Computed values

1. wurtzite AlN (P63mc), Si on Al's site next to Ti on Al's site, charge 0, spin 1, about C1 symmetry, nucleus: Al with 4 N at 1.85 to 1.91 Å, 2.95 Å from the atom with the most spin: PBEsol on HSE06 geometries (remark: the isotropic part lacks core polarization) isotropic ²⁷Al hyperfine coupling a 11.8 MHz, axial ²⁷Al hyperfine coupling b (A∥ = a + 2b) 0.42 MHz
2. theta-aluminum(III) oxide, pair made of a N-for-O substitution and an Al vacancy, charge -3, spin 1/2, on the Al site with 4 O at a mean 1.77 Å and the O site with 3 Al at a mean 1.83 Å, about Cs symmetry, nucleus: Al with 4 O at 1.75 to 1.78 Å, 4.25 Å from the atom with the most spin: r2SCAN on HSE06 geometries (remark: the isotropic part lacks core polarization) isotropic ²⁷Al hyperfine coupling a 6.78 MHz, axial ²⁷Al hyperfine coupling b (A∥ = a + 2b) 0.78 MHz